Computed values

r2SCAN+rVV10 predicts that Hg3MgTe4 in P-43m, cubic has a calculated bandgap of 0.4 eV.
r2SCAN meta-GGA gives Sc2SeS (20-21) in P63/mmc, hexagonal a surface energy of 1.0 J m-2.
r2SCAN+rVV10 gives U5Mo in P6mm (remark: the magnetic order is undecided) a net magnetization of 0.1 μB per atom.
r2SCAN+rVV10 gives the (0001) surface of LaBi2Te4I in P3m1 a surface energy of 0.1 J m-2.